{"compound": "Zr2TiMo3N6", "space_group": "P312", "method": "HSE06", "calculated bandgap [eV]": 0.00}
{"compound": "NbWAl", "space_group": "Imma", "method": "PBEsol+DMFT", "largest paramagnetic-state d-shell local moment at long times [μB]": 0.110, "max. d-shell μ_inst [μB]": 1.743, "quasiparticle mass enhancement": 1.074}
{"compound": "Li2Cu", "space_group": "No. 123", "system": "at the lattice parameters of Ag2Cu", "method": "HSE06", "calculated bandgap [eV]": 0.00}
{"compound": "Li5AgCu4", "space_group": "No. 65", "system": "-2.25% [100] uniaxial strain", "method": "HSE06", "remark": "without LO-TO splitting", "ω_max(Γ) [cm⁻¹]": 433}
{"compound": "AuGa", "space_group": "No. 62", "method": "LDA", "remark": "doubtful: it includes the strain energy of another functional's geometry", "ΔEf [eV atom⁻¹]": -0.26}
{"compound": "YZr2N3", "space_group": "No. 164", "method": "PET-OMat-S (machine-learned potential)", "lowest optical-branch frequency at the BZ center (negative for an imaginary mode) [cm⁻¹]": 136.7}
{"compound": "alpha-magnesium sesquicarbide", "method": "r²SCAN", "remark": "without LO-TO splitting", "ω_max(Γ) [cm⁻¹]": 1753}
{"compound": "LuCuNO", "space_group": "No. 123", "method": "PET-OMat-S (machine-learned potential)", "V/N [A^3/atom]": 11.8}